formula, space group, system, theory, remark, substitution energy [eV]
hafnium trisulfide, "P2_1/m, #11", "substitutional Ce on the Hf site (CeHf), 1 in 12", r²SCAN+D3(BJ), -, -0.37
Al4Pt4Sr3, "I-42m, #121", "substitutional Zn on the Al site (ZnAl), 1 in 12", DFT-HSE06, -, 0.76
ordered Hg0.25Zn0.75Se0.25Te0.75, "Amm2, #38", "substitutional In on the Zn site (InZn) (next to 1 Se and 3 Te), 1 in 12", DFT-HSE06, doubtful: it includes the strain energy of another functional's geometry, 1.20
Bi2RuLiO6, "P2_1/c, #14", "substitutional Sn on the Bi site (SnBi), 1 in 8", r²SCAN+rVV10, not the ground state; doubtful: it includes the strain energy of another functional's geometry, -0.76
Cu2HgSnTe4, I-42m, "Mg substituting for Hg, 1 in 4", DFT-r2SCAN, -, -1.54
Zn4Cd3Te7, "P1, #1", "substitutional Sb on the Te site (SbTe) (site 3 of 7), 1 in 14", PET-MAD-S 1.6+D3(BJ) (machine-learned potential), -, 1.41
SrPt4Ge12, Im-3, "Si substituting for Ge, 1 in 24", N12, doubtful: it includes the strain energy of another functional's geometry, -0.05
MnFrBr3, "P6_3/mmc, #194", "substitutional S on the Br site (SBr), 1 in 18", MS0, not the ground state; doubtful: it includes the strain energy of another functional's geometry, 1.62
SnHfS4, "Imma, #74", "substitutional Bi on the Hf site (BiHf), 1 in 4", MACE-MPA-0 (machine-learned potential), -, 4.47
TlPdYb, "P31m, #157", "substitutional In on the Tl site (InTl), 1 in 9", DFT-r2SCAN, -, -0.46
TiPd2Au4, C2/m, "W substituting for Ti, 1 in 4", r²SCAN+D3(BJ)-ATM, -, 2.81
rhombohedral antimony, -, "Au substitutional (AuSb), 1 in 32", AM05, doubtful: it includes the strain energy of another functional's geometry, 0.47
Ga7P3As4, "Imm2, #44", "substitutional Sn on the Ga site (SnGa) (site 4 of 7), 1 in 14", DFT-HSE06, -, 2.02
ordered Ga0.625Al0.375As0.125Sb0.875, "Pmm2, #25", "substitutional Sn on the Al site (SnAl) (site 2 of 3), 1 in 6", DFT-PBEsol, doubtful, 0.57
orthorhombic perovskite lanthanum gallate, -, "substitutional Er on the La site (ErLa), 1 in 8", DFT-PBEsol, doubtful, 0.73
Ga7CuBa2, "C222, #21", "substitutional Al on the Ga site (AlGa) (site 1 of 5), 1 in 21", DFT-PBEsol, -, 0.16
ordered Sc0.5In0.25Al0.25N, "Cmmm, #65", "substitutional Zn on the Al site (ZnAl), 1 in 6", DFT (LDA), doubtful: it includes the strain energy of another functional's geometry, 3.47
W3NbSe7Te, "P3m1, #156", "substitutional I on the Se site (ISe) (site 4 of 7), 1 in 21", r²SCAN+D3(BJ), -, 0.23
Ru2CaP2, "I4/mmm, #139", "substitutional Sr on the Ca site (SrCa), 1 in 5", PET-OMat-S (machine-learned potential), -, 0.23
Ga2Mg, "I4/mmm, #139", "substitutional Al on the Mg site (AlMg), 1 in 9", DFT-PBEsol, -, 0.33
Cu2Ba3Cs2Sb2S10, "P-1, #2", "substitutional P on the S site (PS) (site 1 of 5), 1 in 20", DFT-r2SCAN, -, 1.74
layered RhLiO2, "R-3m, #166", "substitutional Cd on the Li site (CdLi), 1 in 13", r²SCAN+rVV10, -, 4.00
InGaZnO4, R3m, "Br substituting for O (next to 3 Ga), 1 in 28", mBEEF, doubtful: it includes the strain energy of another functional's geometry, 6.35
rock-salt titanium nitride, -, "substitutional Ga on the Ti site (GaTi), 1 in 16", DFT-r2SCAN, -, 4.27
La2SrO4, "Fd-3m, #227", "substitutional Hf on the La site (HfLa), 1 in 8", vdW-DF2, doubtful: it includes the strain energy of another functional's geometry, 1.26
Bi2Pt7CaP2, "I4/mmm, #139", "substitutional Co on the Pt site (CoPt) (12-fold site), 1 in 14", DFT-HSE06, -, 1.24
Cd4BeTe5, "I-4, #82", "substitutional Se on the Te site (SeTe) (next to 4 Cd), 1 in 20", DFT-HSE06, -, -0.35
WTiP2, "P-3m1, #164", "substitutional Zr on the W site (ZrW), 1 in 9", AM05, doubtful: it includes the strain energy of another functional's geometry, -1.03
AlIn5N5As, "P1, #1", "substitutional Zn on the In site (ZnIn) (site 3 of 5), 1 in 10", SevenNet-0 (machine-learned potential), -, 0.35
In3PSb2, "P3m1, #156", "substitutional Sn on the P site (SnP) (site 2 of 2), 1 in 6", vdW-DF, doubtful: it includes the strain energy of another functional's geometry, 0.74
sodium gallate, "I-42d, #122", "substitutional Li on the Na site (LiNa), 1 in 8", SCAN, doubtful: it includes the strain energy of another functional's geometry, -0.23
Ba2BiTaO6, R-3, "Y substituting for Ba, 1 in 6", DFT-PBEsol, -, 0.23